a-InGaO (In:Ga = 1:5), Ga atom (bonded to 6 O; 3.49 Å from the defect) at an O vacancy holding one H (charge -1; as H on metal; the missing O was bonded to 1 In and 2 Ga; nearest metals In at 1.8 Å, Ga at 2.0 Å, Ga at 2.2 Å, Ga at 3.3 Å and Ga at 3.5 Å) | LAK on r2SCAN geometries (remark: such values missed their lab check; a learned potential made the glass; metals trap two of the electrons, and in HSE06 such forms are almost never as stable as charge +1) | ⁷¹Ga quadrupole coupling C_Q (eQV_zz/h) -29.2 MHz
NH3* dissociation to NH2* + H* on Br/Mo(321) with 7.2 Br atoms/nm², 1.11 nm² surface supercell | rev-vdW-DF2 (remark: not checked against measurements) | ΔE_rxn (species adsorbed separately) -0.87 eV
vapor-phase protonolysis MeCpPtMe3 + CH3SH → Pt(CH3S)(CH3)3 + MeCpH, MeCpH: 1-methylcyclopentadiene | transition-state theory with Eckart tunneling on r2SCAN-D4//ωB97X-D3(BJ) (remark: the same calculation in ωB97M-V missed its lab check on rates; part of the path wasn't followed, so the barrier may be higher) | log₁₀ of the second-order rate constant (cm³ molecule⁻¹ s⁻¹) in the infinite-pressure limit at 100 °C -17.6 | log₁₀ of the second-order rate constant (cm³ molecule⁻¹ s⁻¹) in the infinite-pressure limit at 200 °C -16.7 | log₁₀ of the second-order rate constant (cm³ molecule⁻¹ s⁻¹) in the infinite-pressure limit at 300 °C -16.4 | log₁₀ of the second-order rate constant (cm³ molecule⁻¹ s⁻¹) in the infinite-pressure limit at 400 °C -16.1
(101) face of alpha-cristobalite SiO2 carrying 4.9 hydroxyls per square nanometre as single silanols, C atom (in C5HCuF6O2; bonded to 3 F and C; one of 2 alike) of the adsorbed product of the step O-H* + Cu(hfac)2 → O-Cu(hfac)* + Hhfac, adsorbate coverage of 0.61 per nm² | r2SCAN on r2SCAN+rVV10 geometries (remark: the product may have lower forms) | ground-state q_Bader(C) 1.89 e | Bader charge on C in the core-hole state, including the charge of the hole 0.91 e | number of electrons gained by the adsorbate on core-hole formation from Bader analysis, which overestimates the charge transfer 0.18
gaseous GaOCl, name: chlorooxogallium | G0W0@ωB97X-D3(BJ)//ωB97X-D3(BJ) (remark: not checked against measurements) | binding energy of occupied level 2, counted from the highest, with levels of like energy grouped 12.2 eV | binding energy of occupied level 3, counted from the highest, with levels of like energy grouped 13.5 eV | binding energy of occupied level 4, counted from the highest, with levels of like energy grouped 15.9 eV | binding energy of occupied level 5, counted from the highest, with levels of like energy grouped 25.6 eV | binding energy of occupied level 6, counted from the highest, with levels of like energy grouped 26.5 eV | binding energy of occupied level 7, counted from the highest, with levels of like energy grouped 28.3 eV
amorphous In-Zn oxide (In:Zn = 1:5), O atom (bonded to 1 In and 3 Zn; 2.79 Å from the defect) at interstitial H (charge -1; as H on metal; nearest metals Zn at 1.7 Å, Zn at 1.8 Å, Zn at 2.2 Å, Zn at 2.7 Å and Zn at 2.7 Å) | LAK on r2SCAN geometries (remark: such values missed their lab check; a learned potential made the glass; usually not the lowest form at this charge) | ¹⁷O NMR quadrupolar coupling parameter C_Q 1.27 MHz
Al(CH3CH(CH2)CH3)2Cl(ad) → Al(CH3CH(CH2)CH3)Cl(ad) + CH3CH(CH2)CH3(ad) on RuAl(110) (Al/Ru-terminated) | r2SCAN+rVV10//rev-vdW-DF2 (remark: this method puts whole depositions too far uphill; the slab's lower magnetic state isn't used) | ΔE_rxn (species adsorbed separately) -0.34 eV
a-GaZnO (Ga:Zn = 5:1), Zn atom (bonded to 4 O; 3.97 Å from the defect) at an O vacancy (charge 0; the missing O was bonded to 3 Ga; nearest metals Ga at 1.5 Å, Ga at 1.6 Å, Ga at 2.1 Å, Ga at 3.6 Å and Ga at 3.7 Å) | r²SCAN (remark: such values missed their lab check; a learned potential made the glass) | ⁶⁷Zn NQCC (C_Q) 26.9 MHz | quadrupole asymmetry parameter η 0.12
wurtzite InN (P63mc), substitutional vanadium on the In site, in the q = +2 charge state | r²SCAN | nearest-neighbor V–N distance 1.85 Å | bond-stretching force constant k between V and its nearest N neighbor 11.8 eV/Å² | d(V–N) for the 2nd–4th nearest N atoms 1.86 Å | bond-stretching force constant between vanadium and each of its 2nd to 4th closest nitrogen atoms 11.1 eV/Å²
hydroxylated monoclinic HfO2(-111) surface bearing 2.3 terminal OH and 2.3 bridging OH per nm², reaction O-H* + GaCl3 → O-GaCl2* + HCl (first ligand exchange), 1.31 nm² surface cell | HSE06-D3(BJ)//r2SCAN+rVV10 | theoretical thin-slab Eg including surface states prior to reaction 5.93 eV | E_HOMO − E_vac of the slab before the reaction step -7.75 eV | E_LUMO − E_vac of the slab before reaction -1.82 eV | theoretical final-state band gap Eg of the thin slab (with surface states, without any gas-phase product) 5.93 eV | vacuum-aligned highest occupied eigenvalue of the slab in the final state without any gas-phase product -8.15 eV | vacuum-referenced LUMO level of the slab after the step and desorption of any gaseous product -2.22 eV
β-Ga2O3, Va_Ga-N_O complex, CN(Ga site) = 4 O at 1.84 Å on average, CN(O site) = 3 Ga at 1.87 Å on average, total moment 1 μ_B in the -1 charge state and 0 μ_B in the -2 charge state, using the metastable structure of the -1 charge state | DD-r2SCAN (remark: one charge is never the lowest (negative U); the host also self-traps holes; such values missed their lab check) | emission bandwidth at 0 K for hole capture by a center of charge -2 0.53 eV
B4 ZnO, Va_O-Ag_Zn complex, charge +2, spin 1/2, about Cs symmetry, nucleus: Zn with 4 O at 1.96 to 1.98 Å, 3.52 Å from the atom with the most spin | HSE (remark: the isotropic part lacks core polarization) | smallest-magnitude principal value of the ⁶⁷Zn hyperfine tensor -3.85 MHz | zinc-67 hyperfine interaction along the principal axis of intermediate coupling strength -5.98 MHz | ⁶⁷Zn HFC tensor eigenvalue of greatest magnitude -7.61 MHz